DFT results

formula & case & functional & remark & X-ray absorption cross-section σ at O K-edge peak 1 of 2 [Mb] & O K-edge XANES peak height (absolute cross section, 2nd of 2 peaks) [Mb] \\
\hline
amorphous Ga-Zn oxide (Ga:Zn = 2:1) & O atom (of a hydroxyl; neighbours Ga at 1.88 Å (which has 5 O), Zn at 1.90 Å (4 O); H at 0.989 Å; 0.99 Å from the defect) at interstitial H (charge +1; as a hydroxyl; nearest metals Ga at 2.4 Å, Zn at 2.5 Å, Zn at 2.6 Å, Ga at 2.7 Å and Ga at 3.0 Å), 1 eV broadening, energy scale calibrated to ZnO's measured peak & LAK with a full core hole on r²SCAN geometries & not checked against measurements; a learned potential made the glass; includes a lasting rearrangement of the glass & 1.28 & 0.77 \\
a-InGaZnO (In:Ga:Zn = 3:2:1) & O atom (neighbours Ga at 2.09 Å (which has 5 O), In at 2.12 Å (5 O), In at 2.13 Å (6 O), In at 2.24 Å (6 O)), quenched sample no. 4, free of defects, convolved with a 1 eV broadening function, energies calibrated on the observed peak of ZnO & r²SCAN with half a core hole & not checked against measurements; a learned potential made the glass & 1.29 & 1.18 \\